First-principles data

r²SCAN+SOC predicts that Sr2Pt3Zn6 (P-62m) (remark: doubtful: it includes the strain energy of another functional's geometry) has an energy of formation of -0.53 eV per atom.

PET-OMat-S (machine-learned potential) predicts that an AuCuNi3Sn2(010) slab (Cm, No. 8) (7.8 Å film) has a surface energy of 1.06 J/m².

r²SCAN+rVV10 gives a double perovskite Ca2CoTeO6(010) slab (5.6 Å film) a surface energy of 1.45 J/m².

r2SCAN gives a Sb dopant on a Mg site (SbMg) in ordered Mg0.2Cd0.4Hg0.4S (I-4m2, No. 119) (1 in 5) a substitution energy of 4.61 eV.

r2SCAN gives In4Ga2SbP5 (C2/m, No. 12) a volume of 20.6 Å³ per atom.

mBEEF gives a Re dopant on a Lu site (ReLu) in M-type lutetium orthotantalate (1 in 4) a net spin moment of the cell of 2 μB and a largest spin moment on one atom of 1.698 μB.

PBEsol predicts that Rh substituting for Nb in D022 NbAl3 (I4/mmm) (1 in 9) has a substitution energy of 0.29 eV.

HSE06 gives Cu substituting for Zn in TiNbZn4 (F-43m) (1 in 16) a spin polarisation near the Fermi level of -5.64 %, a net spin moment of the cell of 7.625 μB and a largest spin moment on one atom of 1.175 μB.

BEEF-vdW predicts that a Se dopant on a Br site (SeBr) (3-fold site) in ordered Cs0.6Li0.4Br (Cm, No. 8) (1 in 15) has a net spin moment of the cell of 1.002 μB and a largest spin moment on one atom of 0.480 μB.

r2SCAN predicts that the (10-10) surface of LiTiTe2 (P-3m1) (10.1 Å film) has a mean distance to the nearest neighbour of 2.783 Å, a distance between the film's outermost nuclei of 9.315 Å and a shortest distance between two atoms of 2.654 Å.

PBEsol gives Hf substituting for Zr in ZrIrPt2 (P4/mmm) (1 in 8) a substitution energy of -0.14 eV.

LDA gives Cd2Zn4S2TeSe3 (C2, No. 5) (remark: doubtful: it includes the strain energy of another functional's geometry) an energy of formation of -0.48 eV per atom.

PBEsol+DMFT predicts that a neutral Mn vacancy in TaMnRuGa (F-43m) (32-atom cell) has a largest lasting moment of a d shell in the paramagnet of 2.523 μB and a largest instantaneous moment of a d shell of 2.927 μB.

HSE12 gives an InAl2BAs4(11-20) slab (R3m, No. 160) (9.8 Å film) a calculated smallest direct gap of 1.554 eV.

r2SCAN predicts that an ordered In0.2Ga0.8P(11-20) slab (R3m, No. 160) (5.9 Å film) has an electron affinity of 4.85 eV.

r2SCAN predicts that Cr substituting for Mn in a sheet of CaMnCl4 (1 in 6) has a net spin moment of the cell of 29 μB and a largest spin moment on one atom of 4.590 μB.

MEAM (force field) gives the (10-10) surface of Ti2Al (P-62m) (13.0 Å film) a surface energy of 1.90 J/m².

WC gives a Ca6Mg2N(111) slab (Fm-3m, No. 225) (11.8 Å film) (remark: doubtful: it includes the strain energy of another functional's geometry) a surface energy of 0.57 J/m².

PBEsol predicts that the neutral Ta vacancy (VTa) (next to 8 Ru, 4 Ta and 2 Ti) in Ti3Ta2NbRu6 (P4mm, No. 99) (24-atom cell) has a density of states within about 0.4 eV of the Fermi level of 0.434 states/eV per atom.

PBEsol predicts that Sr2LaTe3 (P-3m1) has an elastic constant C33 of 63.32 GPa, an elastic constant C44 of 37.49 GPa, a Poisson's ratio (Hill average) of 0.265, a longitudinal speed of sound in a polycrystal of 3.668 km/s, a transverse speed of sound in a polycrystal of 2.074 km/s and an elastic Debye temperature of 210.8 K.

WC gives an As dopant on a N site (AsN) (site 2 of 2) in LiCaGaN2 (P21/c, No. 14) (1 in 16) a calculated widest gap near the Fermi level of 1.903 eV and a calculated gap between filled and empty levels of 1.903 eV.

PBEsol+SOC predicts that a Be dopant on a Pb site (BePb) in alpha-lead(IV) oxide (Pbcn, No. 60) (1 in 8) (remark: doubtful) has a net spin moment of the cell of 0.008 μB and a largest spin moment on one atom of 0.017 μB.

HSE06 gives scheelite-type SrMoO4 (I41/a) a calculated widest gap near the Fermi level of 5.247 eV and a calculated gap between filled and empty levels of 5.247 eV.

r2SCAN predicts that the neutral Pt vacancy (VPt) in LaPt2Al3 (P6/mmm, No. 191) (36-atom cell, from the pure elements) has a defect formation energy of 2.31 eV.

r²SCAN+SOC predicts that Pt3In2 (P63/mmc) has a density of states within about 0.4 eV of the Fermi level of 0.249 states/eV per atom.

r2SCAN gives a 3R-calcium digermanide(11-20) slab (R-3m, No. 166) (7.9 Å film) a surface energy of 1.02 J/m².

HSE06 predicts that a neutral Pb-on-Cd antisite (next to 2 Se and 2 Te) in PbCd3Se3Te (Pmm2) (32-atom cell) has a mean outward shift of the defect site's first shell of neighbours of 0.243 Å and a largest shift of a host atom of 0.429 Å.

r²SCAN+SOC gives a neutral Sn-on-Ca antisite (site 1 of 4) in Ca7Sn2GeN2 (Cmmm) (24-atom cell, from the pure elements) (remark: doubtful: it includes the strain energy of another functional's geometry) a defect formation energy of 1.82 eV.

SCAN+rVV10 predicts that MgBe2Zn2S5 (R3m, No. 160) has a hole mass (harmonic mean over directions) of 0.561 m_e.

r2SCAN gives neutral H in an interstitial position (H_i) in LaTa4O12 (Im-3m, No. 229) (34-atom cell) a density of states within about 0.4 eV of the Fermi level of 0.369 states/eV per atom.

HSE06+D3(BJ) predicts that a Te dopant on a Se site (TeSe) (site 2 of 2) in Ti3S4Se2 (P3m1, No. 156) (1 in 8) has a density of states within about 0.4 eV of the Fermi level of 0.139 states/eV per atom.

HSE06+D3(BJ) predicts that an atomically thin sheet of WV3Se8 (Cm, No. 8) (1 layer) (remark: doubtful) has a calculated band gap of 0.40 eV.